1. aqueous [GeCl3]⁻, trigonal pyramidal, singlet: B3LYP-D4/C-PCM with no outer waters highest harmonic vibrational frequency 289 cm^-1
2. uncharged aqueous species [CoI₂(H₂O)₄], octahedral structure, 2S + 1 = 4: B3LYP-D4/C-PCM with no outer waters highest harmonic vibrational frequency 3811 cm^-1